* AgTa3O8 (Ibam, No. 72): G0W0 from r²SCAN excess of the least direct gap over the band gap by G0W0 from r2SCAN 0.00 eV
* Ag2O3 (silver sesquioxide) (Fdd2, No. 43): G0W0 from r²SCAN excess of the least direct gap over the band gap by G0W0 from r2SCAN 0.14 eV